Computed values

When tetragonal Bi2GaAu3 in I4/mmm (on the lattice of Au3SnBi2) is calculated with optB88-vdW (remark: doubtful), the electronic DOS in a window of about ±0.2 eV centered on the Fermi energy is 0.450 states/eV per atom.